Simulation summary

We ran r²SCAN on the point defect Va_Ga (q = 0) (site 3 of 3) in Ga4N3P in Pmn2_1 (32-atom cell, from the pure elements) and found that its formation energy is 5.85 eV.
When a neutral O vacancy (3-fold site) in Na2ScCrO4 in P2/m (32-atom cell, from the pure elements) is calculated with PBEsol, the formation energy is 5.57 eV.
When the point defect Va_Cr (q = 0) in Cr2La2CSi2 in I4/mmm (35-atom cell, from the pure elements) is calculated with HSE06 (remark: doubtful: it includes the strain energy of another functional's geometry), the formation energy is 1.58 eV.
We ran LDA on the point defect Va_Te (q = 0) (site 4 of 4) in a sheet of Ga6Te4SeS (60-atom cell, from the pure elements) (remark: doubtful: it includes the strain energy of another functional's geometry) and found that its formation energy is 2.23 eV.
When the point defect C_i (q = 0) in Zr8NO3 in C2/m (36-atom cell, from the pure elements) is calculated with HSE06 (remark: doubtful: it includes the strain energy of another functional's geometry), the formation energy is -1.11 eV.
When a neutral Fe-on-Ti antisite in TiFeNiAl in F-43m (32-atom cell, from the pure elements) is calculated with PBEsol, the formation energy is 1.30 eV.
We ran r²SCAN on the point defect Va_P (q = 0) (site 4 of 8) in ordered Ga0.125Al0.875P in P3m1 (64-atom cell, from the pure elements) and found that its formation energy is 4.55 eV.
We ran PBEsol on a neutral Ga vacancy (10-fold site) in SrAg3Ga9 in P-1 (26-atom cell, from the pure elements) and found that its formation energy is -0.04 eV.
When a neutral Cu-on-Al antisite (next to 4 Al, 6 Cu and 2 Zr) in ZrCu7Al5 in C2 (26-atom cell, from the pure elements) is calculated with PBEsol, the formation energy is 0.71 eV.
When a neutral S vacancy in Ba3OS2 in P-3m1 (24-atom cell, from the pure elements) is calculated with MACE-MPA-0 (machine-learned potential), the formation energy is 3.95 eV.
We ran HSE06 on a neutral Al vacancy (9-fold site) in CaAu3Al7 in R-3c (44-atom cell, from the pure elements) (remark: doubtful: it includes the strain energy of another functional's geometry) and found that its formation energy is 2.28 eV.
We ran r²SCAN on a neutral Zr-on-Sn antisite (site 1 of 2) in ZrTaSn2S8 in P2/m (24-atom cell, from the pure elements) (remark: doubtful: it includes the strain energy of another functional's geometry) and found that its formation energy is -3.26 eV.
We ran r2SCAN+SOC on the point defect Va_Pd (q = 0) (site 2 of 3) in Sn2CuPd5 in Pbam (32-atom cell, from the pure elements) (remark: doubtful: it includes the strain energy of another functional's geometry) and found that its formation energy is 1.18 eV.
When the point defect Va_Nb (q = 0) (next to 3 Nb, 12 V and 1 Zr) in V8Nb3Zr in P3m1 (36-atom cell, from the pure elements) is calculated with PET-OMat-S (machine-learned potential), the formation energy is 4.64 eV.
We ran PET-OMat-S (machine-learned potential) on the point defect Va_Ni (q = 0) in Ga7Ni3 in Im-3m (40-atom cell, Ga-rich) and found that its formation energy is 0.38 eV.
We ran PET-OMAD-S (machine-learned potential) on the point defect Xe_i (q = 0) in BiCuSrSe3 in P-1 (36-atom cell, from the pure elements) and found that its formation energy is 1.91 eV.
When the point defect Sn_i (q = 0) in Sn3Pb5SSe7 in Pm (32-atom cell, from the pure elements) is calculated with PET-MAD-S 1.6 (machine-learned potential), the formation energy is 2.02 eV.
We ran SevenNet-l3i5+D3(BJ) (machine-learned potential) on the point defect Va_N (q = 0) (next to 3 Sc and 3 Y) in InSc2Y3N6 in P-3m1 (48-atom cell, from the pure elements) and found that its formation energy is 4.02 eV.
We ran r²SCAN on a neutral P vacancy in BaAg6P2 in P4/mmm (36-atom cell, from the pure elements) and found that its formation energy is 0.83 eV.
We ran r²SCAN on a neutral F vacancy (next to 1 Mn) in LaMnF5 in C2/c (28-atom cell, from the pure elements) (remark: not the ground state) and found that its formation energy is 6.35 eV.
We ran MS1 on the point defect Va_Sc (q = 0) (site 1 of 3) in Sc5Te8 in C2/m (26-atom cell, Sc-rich) (remark: doubtful: it includes the strain energy of another functional's geometry) and found that its formation energy is 5.09 eV.
We ran mBEEF on the point defect Va_Al (q = 0) (next to 6 Al and 6 Ti) in Al5Ti4 in I4/mmm (27-atom cell, Al-rich) (remark: doubtful: it includes the strain energy of another functional's geometry) and found that its formation energy is 2.10 eV.
When the point defect H_i (q = 0) in PtNb in P4/mmm (32-atom cell, Nb-rich) is calculated with MACE-MPA-0 (machine-learned potential), the formation energy is 0.02 eV.
We ran PBEsol on the point defect Va_Cu (q = 0) in CuYS2 in P2_1/c (32-atom cell, from the pure elements) and found that its formation energy is 0.67 eV.
We ran PBEsol on the point defect Va_Pd (q = 0) (site 2 of 2) in Pd6YCa in P-6m2 (24-atom cell, from the pure elements) and found that its formation energy is 1.14 eV.
When the point defect Va_Ir (q = 0) in AgIrCa2C in P4/mmm (30-atom cell, from the pure elements) is calculated with PBEsol, the formation energy is 3.77 eV.
When the point defect Va_Si (q = 0) in WTi2Si2 in P4/mbm (30-atom cell, from the pure elements) is calculated with HSE06 (remark: doubtful: it includes the strain energy of another functional's geometry), the formation energy is 3.41 eV.
We ran LDA on the point defect Va_Ge (q = 0) (site 1 of 2) in Si4CGe3 in P-4m2 (64-atom cell, from the pure elements) (remark: doubtful: it includes the strain energy of another functional's geometry) and found that its formation energy is 2.17 eV.
When a neutral As-on-Ga antisite in CuAu-ordered Ga2AsSb in P-4m2 (32-atom cell, from the pure elements) is calculated with PET-OMAD-S+D3(BJ) (machine-learned potential), the formation energy is 1.49 eV.
We ran PBEsol on the point defect Va_Zr (q = 0) (site 2 of 2) in MoZrN2 in R-3 (48-atom cell, from the pure elements) and found that its formation energy is 4.61 eV.
We ran HSE06 on the point defect P_As (q = 0) in Ga3PAsSb in P-4m2 (24-atom cell, from the pure elements) (remark: doubtful: it includes the strain energy of another functional's geometry) and found that its formation energy is -0.02 eV.
When the point defect Cu_i (q = 0) in FeAs2O in Pmc2_1 (32-atom cell, from the pure elements) is calculated with HSE06 (remark: doubtful: it includes the strain energy of another functional's geometry), the formation energy is 1.59 eV.